First-principles data

When S at the symmetric Σ9 (114)[1-10] tilt GB in Mo (bcc) (interstitial dopant, areal concentration 4.75×10¹⁸ m⁻²) is calculated with PBEsol + Landauer transport (remark: the same calculation in r2SCAN missed its lab check on pure metals' clean boundaries; the solute changed the boundary's structure; may not be converged), the specific resistance added to the clean boundary's is 0.319 fΩ m², the specific resistance is 1.16 fΩ m², the mean electron reflection probability is 59.4 % and the Landauer conductance per area is 0.5134 ×10¹⁵ S/m².